CaBi2Br2 (P-3m1) / r2SCAN+rVV10 / ρ_calc 5.71 g/cm^3 / cohesive energy E_c 3.38 eV atom⁻¹
InCrHf2Se6 (R-3) / DFT (r2SCAN) / ρ_calc 5.74 g/cm^3 / energy relative to the most stable decomposition products 33 meV atom⁻¹ / cohesive energy E_c 4.56 eV atom⁻¹
TiS2 (R3m), no spin / DFT (r2SCAN) / ρ_calc 3.05 g/cm^3 / cohesive energy E_c 4.85 eV atom⁻¹ [measured: TiS2 (P-3m1): cohesive energy 4.94 eV per atom (heats of formation); TiS2 (hexagonal, P-3m1): density 3.22 g/cm³]
BaSiN2 (I-42d) / DFT (r2SCAN) / ρ_calc 5.56 g/cm^3 / energy relative to the most stable decomposition products 111 meV atom⁻¹ / cohesive energy E_c 5.33 eV atom⁻¹
Cs2TeSeS (Cc) / r2SCAN+rVV10 / ρ_calc 4.52 g/cm^3 / cohesive energy E_c 3.01 eV atom⁻¹
KTh2Te6 (I4/mmm) / vdW-DF-cx / ρ_calc 7.14 g/cm^3 / energy relative to the most stable decomposition products 105 meV atom⁻¹ / density of states at the Fermi level 0.36 per eV per atom
BiF5 (I4/m) / r2SCAN+rVV10 / ρ_calc 5.99 g/cm^3 / energy relative to the most stable decomposition products -120 meV atom⁻¹ / cohesive energy E_c 3.14 eV atom⁻¹ [measured: density 5.4 g/cm³ (tetragonal)]
CsK2Au3Sb2 (R-3m) / r2SCAN+rVV10 / ρ_calc 6.98 g/cm^3 / energy relative to the most stable decomposition products -18 meV atom⁻¹ / cohesive energy E_c 3.00 eV atom⁻¹
Ba5Ga (P4/mmm) / DFT (r2SCAN) / ρ_calc 3.80 g/cm^3 / cohesive energy E_c 2.32 eV atom⁻¹ / density of states at the Fermi level 0.836 per eV per atom
MgIrCuSn (F-43m) / r2SCAN+rVV10 / ρ_calc 10.57 g/cm^3 / energy relative to the most stable decomposition products 101 meV atom⁻¹ / cohesive energy E_c 4.45 eV atom⁻¹ / density of states at the Fermi level 0.38 per eV per atom
Nb12AlSiSb2 (Fm-3) / DFT (r2SCAN) / ρ_calc 8.26 g/cm^3 / cohesive energy E_c 5.98 eV atom⁻¹ / density of states at the Fermi level 1.201 per eV per atom
rock-salt NaCl / r2SCAN+rVV10 / ρ_calc 2.25 g/cm^3 / energy relative to the most stable decomposition products -508 meV atom⁻¹ / cohesive energy E_c 3.37 eV atom⁻¹ [measured: density 2.165 g/cm³ (rock salt), cohesive energy 640 kJ/mol (enthalpy of atomization)]
Ba2PtZnGe2 (P-6m2) / DFT (r2SCAN) / ρ_calc 6.96 g/cm^3 / energy relative to the most stable decomposition products 80 meV atom⁻¹ / cohesive energy E_c 3.89 eV atom⁻¹ / density of states at the Fermi level 0.66 per eV per atom
beta-NaFeO2-type ZnGeN2 / r2SCAN+rVV10 / ρ_calc 6.12 g/cm^3 / energy relative to the most stable decomposition products -235 meV atom⁻¹ / cohesive energy E_c 4.23 eV atom⁻¹
CsHgSbSe3 (Cmcm) / r2SCAN+rVV10 / ρ_calc 6.19 g/cm^3 / energy relative to the most stable decomposition products 31 meV atom⁻¹ / cohesive energy E_c 2.69 eV atom⁻¹
TlPbSCl (Cmc2_1) / DFT (r2SCAN) / ρ_calc 6.83 g/cm^3 / energy relative to the most stable decomposition products 27 meV atom⁻¹ / cohesive energy E_c 3.18 eV atom⁻¹